First-principles data

Compound & Symmetry & Theory & Result \\
\hline
magnesium yttrium selenide Mg$_{4}$YSe$_{5}$ & I4/mmm & PBEsol & enthalpy of formation -1.34 eV/atom \\
Tl2LiTiCl6 & P-3m1 & HSE06 & V/N 26.9 Å³/atom \\
wurtzite-derived zinc titanium nitride & - & B3PW91 & calculated smallest direct gap 4.304 eV \\
C$_{6}$H$_{8}$As$_{2}$ & P2$_{1}$/c & rVV10 & electron effective mass 0.46 m0 \\